| Formula | Space group | Method | Result |
|---|---|---|---|
| Ti5TaCo6 | Immm | DFT-r2SCAN | DOS at the Fermi level (SOC included) 0.63 per eV per atom; atomization energy per atom with SOC 5.24 eV per atom |
| K2Ag2TeSe4 | C2/m | r2SCAN+rVV10 | DOS at the Fermi level (SOC included) 0.12 per eV per atom |
| LaPtGa2 | Cmcm | DFT-r2SCAN | DOS at the Fermi level (SOC included) 0.60 per eV per atom |
| La8GeSb5 | I-4 | r2SCAN+rVV10 | DOS at the Fermi level (SOC included) 1.09 per eV per atom |
| HfNiSi2 | Immm | DFT-r2SCAN | DOS at the Fermi level (SOC included) 0.46 per eV per atom; atomization energy per atom with SOC 5.65 eV per atom |
| Ta4Cu2N | Fd-3m | DFT-r2SCAN | DOS at the Fermi level (SOC included) 0.48 per eV per atom; atomization energy per atom with SOC 6.59 eV per atom |
| CoNb3Te8 | P-6m2 | r2SCAN+rVV10 | DOS at the Fermi level (SOC included) 0.53 per eV per atom |
| YPt5Si | P4/mmm | DFT-r2SCAN | DOS at the Fermi level (SOC included) 0.25 per eV per atom; atomization energy per atom with SOC 5.86 eV per atom |
| VIr2Pt | P4/mmm | DFT-r2SCAN | DOS at the Fermi level (SOC included) 0.69 per eV per atom; atomization energy per atom with SOC 6.12 eV per atom |
| Sc4Co3Pt | R-3m | DFT-r2SCAN | DOS at the Fermi level (SOC included) 0.34 per eV per atom; atomization energy per atom with SOC 4.97 eV per atom |
| long-period superstructure epsilon-Cu3Sn | - | DFT-r2SCAN | DOS at the Fermi level (SOC included) 0.26 per eV per atom |
| HfTiSn | P63/mmc | DFT-r2SCAN | DOS at the Fermi level (SOC included) 0.20 per eV per atom |